Crystal, Symmetry, Case, measured, Theory, Remark, Result
Pb5STe4, "R3m, rhombohedral", -, -, vdW-DF-cx, -, average volume per atom 42 A^3/atom
strontium orthostannate, "Cmce, orthorhombic", at 5 gigapascals, -, PBEsol, without LO-TO splitting, ω_max(Γ) 782 cm⁻¹
Sr2ThS4, Cmmm, -, -, PBEsol, -, average volume per atom 30 A^3/atom
Al3Sc5N8, "Pmmm, orthorhombic", -, -, PBEsol, -, ΔHf -1.7 eV atom⁻¹
In2NiPd, "Fm-3m, cubic", -, -, PBEsol, -, single-crystal elastic constant C44 58.11 GPa; Hill-averaged Poisson ratio 0.386; vL (polycrystal) 4.240 km s⁻¹; aggregate shear-wave velocity VS 1.827 km s⁻¹; ΘD (elastic) 243.3 K
GaScN2, "R-3m, rhombohedral", under uniaxial strain of +1% in the [0001] direction, -, r2SCAN+rVV10, -, E_strain 1.344 meV per atom; uniaxial normal stress (compression negative) 4.209 GPa
AlCuTi2, "P4/mmm, tetragonal", -, -, PET-OMat-S (machine-learned potential), -, ΔHf -0.2 eV atom⁻¹
CoTi3, "Immm, orthorhombic", sheared by +3% between the [100] and [001] axes, -, WC, -, DOS within ~0.2 eV of EF 1.198 states/eV per atom; average band velocity magnitude at EF 2.409 10⁵ m/s; E_strain 2.734 meV per atom; shear stress τ 2.036 GPa
SnAu3Sb2, "Fmmm, orthorhombic", -, -, MACE-MPA-0 (machine-learned potential), -, average volume per atom 24 A^3/atom
NiIr4, "R-3m, rhombohedral", -, -, r2SCAN, without LO-TO splitting, ω_max(Γ) 261 cm⁻¹
Mg6PtIn2, P-62m, -, -, MACE-MPA-0 (machine-learned potential), -, single-crystal elastic constant C44 19.70 GPa; Hill-averaged Poisson ratio 0.305; vL (polycrystal) 3.665 km s⁻¹; aggregate shear-wave velocity VS 1.940 km s⁻¹; ΘD (elastic) 231.2 K
Mg2KBO3Cl2, "R32, rhombohedral", -, -, HSE06, -, largest normal-mode wavenumber at the simulation cell's Brillouin-zone center 1293 cm⁻¹
Ni4BC, P4/mmm, -, -, PET-OMat-S (machine-learned potential), -, ΔHf 0.0 eV atom⁻¹
Sb2SnSe5, "P1, triclinic", -1.6% (001) biaxial strain, -, SevenNet-l3i5+D3(BJ) (machine-learned potential), -, min. optical phonon freq. at Γ (imag. as negative) 22.71 cm⁻¹
η-Hf3N2, -, at 4.5 gigapascals, -, PBEsol, -, min. optical phonon freq. at Γ (imag. as negative) 94.03 cm⁻¹
Al2MgGeO6, "R3, rhombohedral", -, -, AM05, -, "orientationally averaged electronic relative permittivity εr,∞ 3.426; n∞ (orientational average) 1.851; optical anisotropy Δn (ne − no) -0.022"
In3BAl2Sb6, Pmm2, -, -, r2SCAN, -, Hill-averaged shear modulus GH 28.66 GPa; Young's modulus E in the Hill approximation 72.70 GPa; Hill-averaged Poisson ratio 0.268; empirically predicted hardness HV 4.328 GPa; vL (polycrystal) 4.152 km s⁻¹; aggregate shear-wave velocity VS 2.336 km s⁻¹
GaInAg2Se4, "I-4, tetragonal", -, -, PBEsol, -, Hill-averaged shear modulus GH 16.32 GPa; Young's modulus E in the Hill approximation 44.71 GPa; single-crystal elastic constant C11 71.84 GPa; single-crystal elastic constant C12 51.10 GPa; single-crystal elastic constant C13 50.33 GPa; single-crystal elastic constant C33 67.82 GPa
half-Heusler YPdSb, F-43m, -, -, B3LYP, -, calculated direct band gap 1.755 eV
LaRh2B2P, I4/mmm, -, -, r2SCAN, -, mass per unit volume 7.279 g/cm3; average nearest-neighbour interatomic distance 2.206 Å; unit-cell edge length a 4.010 Å; unit-cell edge length c 11.27 Å; average distance from the P site to its 2 nearest neighbors 2.030 Å
SnMnN2, "I-42d, tetragonal", using the ZnSnN2 cell parameters, -, LAK, -, net magnetic moment μ 1.2 μ_B/atom
RhCu3, Pmmm, -, -, PBEsol, -, average volume per atom 12 A^3/atom
CdMgSe2, "P-4m2, tetragonal", "ε_biax = -3.6% in the (001) plane, all other strains zero", -, r2SCAN, -, calculated band-gap energy 2.2 eV
Ti3HfC2N2, "P4/mmm, tetragonal", -, -, SCAN, -, DOS within ~0.2 eV of EF 0.301 states/eV per atom
SrSc3Zn2, P4/mmm, -, -, LDA (VWN), -, DOS within ~0.2 eV of EF 1.448 states/eV per atom
AlCu2Ti3, "P4/mmm, tetragonal", -, -, r2SCAN, -, unit-cell edge length a 2.816 Å; unit-cell edge length c 11.14 Å; mass per unit volume 5.598 g/cm3; average nearest-neighbour interatomic distance 2.699 Å
CsRbZnSe, F-43m, -, -, PBEsol+D3(BJ), -, total (electronic + ionic) dielectric constant 16
W2TiC2Si, Amm2, -, -, HSEsol+SOC, -, DOS within ~0.2 eV of EF 0.407 states/eV per atom
InAl3Te4, "I-42m, tetragonal", -, -, r2SCAN, -, mass per unit volume 4.922 g/cm3; average nearest-neighbour interatomic distance 2.865 Å; unit-cell edge length a 8.330 Å; unit-cell edge length c 6.867 Å; average distance from In to its 4 nearest neighbors 2.815 Å; average distance from Al to its 4 nearest neighbors 3.175 Å
LiScRhAs, F-43m, -, -, PET-MAD-S 1.6 (machine-learned potential), -, bulk modulus 124 GPa
beta-gallium oxide, -, "ε_biax = +3% in the (010) plane, all other strains zero", "unstrained Ga2O3 (β, C2/m): smallest direct gap = 4.9 eV (ARPES)", HSE06, -, "calculated direct band gap 3.707 eV; E_strain 24.23 meV per atom; average in-plane normal stress (+ tensile, − compressive) 11.51 GPa"
MgZnO2, Pmmn, +3% biaxial strain in the (100) plane, -, PBEsol, -, average volume per atom 10 A^3/atom